DFT results

compound & space group & functional & minimum direct gap minus fundamental gap from HSE06 with spin-orbit coupling [eV] & E$_g$(HSE06) − E$_g$(HSE06+SOC) [eV] \\
\hline
LiBaSb & P-6m2 & HSE06 with spin-orbit coupling & 0.11 & 0.13 \\
PbBi$_2$S$_4$ & R-3m & HSE06 with spin-orbit coupling & 0.00 & 0.63 \\
TlLuMg3S5 & P2/m & HSE06 with spin-orbit coupling & 0.00 & 0.15 \\
CsRaBiThO$_6$ & F-43m & HSE06 with spin-orbit coupling & 0.52 & 0.26 \\
ordered MoTe$_{1.25}$Se$_{0.75}$ & P3m1 & HSE06 with spin-orbit coupling & 0.00 & 0.18 \\
PbBi2Se4 & R-3m & HSE06 with spin-orbit coupling & 0.00 & 0.69 \\
β-BaZn2As2 & I4/mmm & HSE06 with spin-orbit coupling & 0.47 & 0.06 \\
NaMgBi & P4/nmm & HSE06 with spin-orbit coupling & 0.00 & 0.61 \\
MgI$_2$ & Fd-3m & HSE06 with spin-orbit coupling & 0.00 & 0.39 \\
AgInS2 & R-3m & HSE06 with spin-orbit coupling & 0.00 & 0.01 \\
Pb$_3$Te$_2$Se & Imm2 & HSE06 with spin-orbit coupling & 0.01 & 0.76 \\
K$_2$SnBr$_6$ & P-31m & HSE06 with spin-orbit coupling & 0.00 & 0.06 \\